Simulation summary

gaseous CFClI2, name: chlorofluorodiiodomethane by G0W0@ωB97X-D3(BJ)//ωB97X-D3(BJ) => IE of occupied level 7, numbered from the top with degenerate levels merged 13.8 eV, IE of occupied level 8, numbered from the top with degenerate levels merged 13.8 eV, IE of occupied level 9, numbered from the top with degenerate levels merged 17.2 eV, IE of occupied level 10, numbered from the top with degenerate levels merged 17.4 eV, IE of occupied level 11, numbered from the top with degenerate levels merged 17.8 eV
CCHCH2CCCHCHC* → CCH2CHC* + CCHCHC* on Rh(211) precovered with 5.6 O atoms/nm², 1.07 nm² cell by optB88-vdW//rev-vdW-DF2 (remark: the same calculation in rev-vdW-DF2 missed its lab check on clean surfaces' barriers; the layer rearranges into a higher form than its reference, and a lower one may exist; the barrier may be too high, as the path starts above the reactants' lowest state; the saddle has no imaginary mode on a rigid slab; the surface itself rearranges; the search may have missed a lower arrangement of the layer) => Ea,rev (from separately adsorbed products) 1.42 eV